DFT results

compound	space group	case	theory	remark	result	experiment
InGa3Al2N6	P3m1	-	r2SCAN+D4	-	hole mass (harmonic mean over directions) 0.683 m_e	-
trigonal ordered W0.5Mo0.5S1.75Se0.25	P3m1, no. 156	biaxially strained by -0.75% in the (0001) plane	r2SCAN+D3(BJ)	-	strain normal to the (0001) plane 0.286 %	-
orthorhombic Ca3In2Ga	Cmmm, no. 65	-	GGA-PBEsol	-	lowest optical phonon at the zone centre (negative if imaginary) 28.92 cm⁻¹	-
trigonal BaSr2NiSi2O8	P-3m1, no. 164	-	rigid-ion Morse (force field)	-	shear modulus (Hill average) 49.53 GPa; Young's modulus (Hill average) 126.1 GPa; elastic constant C11 161.0 GPa; elastic constant C12 67.72 GPa; elastic constant C13 37.39 GPa; elastic constant C33 228.6 GPa	-
cubic ordered Mg2Sn0.5Ge0.5O4	F-43m, no. 216	-	rigid-ion Morse (force field)	-	transverse speed of sound in a polycrystal 3.722 km/s; elastic Debye temperature 557.4 K	-
orthorhombic magnesium chromate	Cmcm, no. 63	-	vdW-DF-cx	-	formation energy -2.35 eV per atom	MgCrO4 (phase not stated): formation enthalpy = -318.3 kcal/mol, or -2.3 eV/atom
monoclinic MgV2Te4	C2/m, no. 12	-	GGA-PBEsol	-	bulk modulus 51 GPa	-
Sr2AgAl	Amm2	-	BEEF-vdW	-	volume 33.6 Å³ per atom	-
cubic BSbO4	F-43m, no. 216	-	GGA-PBEsol	-	formation energy -1.46 eV per atom	-
tetragonal ZnCu4S4Te	I-4, no. 82	-	MACE-MPA-0 (machine-learned potential)	without LO-TO splitting	highest zone-center phonon frequency 297 cm⁻¹	-
monoclinic ordered Al0.5In1.5SSe2	Cm, no. 8	-	GGA-PBEsol	-	lowest optical phonon at the zone centre (negative if imaginary) 36.69 cm⁻¹; mean electronic relative permittivity 5.418; long-wavelength refractive index (mean over directions) 2.328	-
SrCaAlNbO6	F-43m	-	GGA-PBEsol	-	mean electronic relative permittivity 4.660; long-wavelength refractive index (mean over directions) 2.159; birefringence (extraordinary less ordinary index) 0.000	-
orthorhombic GeSi5	Imm2, no. 44	+1% [001] uniaxial strain	GFN1-xTB (tight binding)	-	energy relative to the unstrained cell 0.605 meV/atom; uniaxial stress, positive in tension 0.875 GPa	-
monoclinic ordered In0.5Al0.5S	C2/c, no. 15	-	DD-RSH-CAM	-	theoretical smallest direct gap 1.472 eV	-
tetragonal HfPd	P4/nmm, no. 129	-	HSE06	doubtful	mean Fermi velocity 3.159 10⁵ m/s	-
tetragonal LaScAl2	P4/mmm, no. 123	-	HSE06	without LO-TO splitting	highest zone-center phonon frequency 252 cm⁻¹	-